First-principles data

1. Ag2Cr2S6Sb (C2/m): DFT (PBEsol) lowest q = 0 optical phonon frequency ν_opt (minus sign if imaginary) 18.45 cm^-1
2. Fe10Si (C2/m): MACE-MPA-0 (machine-learned potential) lowest q = 0 optical phonon frequency ν_opt (minus sign if imaginary) 162.9 cm^-1